r2SCAN+rVV10 gives HgBi2 (space group P-3m1, No. 164) a mass per unit volume of 10.64 g/cm3, an energy relative to competing phases of 59 meV per atom, a cohesive energy of 1.86 eV/atom and a density of states at the Fermi level of 0.279 per eV per atom.